Computed values

r²SCAN predicts that Sc2Nb3Si3 [P63/mcm] has a density of 5.54 g/cm³, a cohesive energy of 5.73 eV/atom and a states at Fermi level of 0.889 per eV per atom.
r2SCAN+rVV10 predicts that Sn4Ti6Zr [No. 166] has a density of 6.67 g/cm³, an energy above competing phases of -8 meV/atom, a cohesive energy of 4.96 eV/atom and a states at Fermi level of 0.58 per eV per atom.
r²SCAN gives SrCoAl4 [Cmcm] a density of 3.78 g/cm³, a cohesive energy of 3.72 eV/atom and a states at Fermi level of 0.428 per eV per atom.
r2SCAN+rVV10 gives In3Te4 [No. 166] a density of 6.52 g/cm³, an energy above competing phases of 24 meV/atom, a cohesive energy of 2.95 eV/atom and a states at Fermi level of 0.18 per eV per atom.
r²SCAN gives GaMn7N [No. 99] a density of 6.40 g/cm³, an energy above competing phases of 17 meV/atom, a cohesive energy of 3.59 eV/atom and a states at Fermi level of 0.57 per eV per atom.
r²SCAN predicts that NiGeSi [F-43m] has a density of 6.23 g/cm³, an energy above competing phases of 126 meV/atom, a cohesive energy of 4.58 eV/atom and a states at Fermi level of 0.30 per eV per atom.
r2SCAN+rVV10 gives Sn5Rh3La2 [No. 72] a density of 8.72 g/cm³, an energy above competing phases of -10 meV/atom, a cohesive energy of 5.14 eV/atom and a states at Fermi level of 0.47 per eV per atom.
r2SCAN+rVV10 predicts that Ti2GaN [P63/mmc] has a density of 5.82 g/cm³, an energy above competing phases of -40 meV/atom, a cohesive energy of 5.78 eV/atom and a states at Fermi level of 0.40 per eV per atom. In experiments on it, the density is 5.75 g/cm³ (hexagonal, from lattice parameters).
r²SCAN gives SnCu2Tl2Te4 [No. 72] a density of 6.97 g/cm³, an energy above competing phases of 48 meV/atom, a cohesive energy of 2.90 eV/atom and a states at Fermi level of 0.21 per eV per atom.
r2SCAN+rVV10 gives CdInSbTe [Pmm2] a density of 5.66 g/cm³ and a cohesive energy of 2.61 eV/atom.
r2SCAN+rVV10 gives strontium azide [No. 11] a density of 2.91 g/cm³, an energy above competing phases of 63 meV/atom and a cohesive energy of 4.67 eV/atom. When Sr(N3)2 (Fddd) is measured, the density is 2.73 g/cm³.
r²SCAN gives La2AlTe [Cmcm] a density of 5.53 g/cm³, an energy above competing phases of 23 meV/atom, a cohesive energy of 4.56 eV/atom and a states at Fermi level of 0.41 per eV per atom.
r²SCAN gives bismuth dioxide [No. 15] (no spin) a density of 9.31 g/cm³ and a cohesive energy of 3.72 eV/atom.
r²SCAN predicts that Al3Pd4Mn [No. 166] has a density of 8.10 g/cm³, an energy above competing phases of 20 meV/atom, a cohesive energy of 4.61 eV/atom and a states at Fermi level of 0.32 per eV per atom.
r²SCAN gives Zr8C2N [No. 12] a density of 6.35 g/cm³, an energy above competing phases of 103 meV/atom, a cohesive energy of 6.64 eV/atom and a states at Fermi level of 0.63 per eV per atom.
HSE gives ZnNi9O10 [P-1] a density of 6.83 g/cm³ and an energy above competing phases of 16 meV/atom.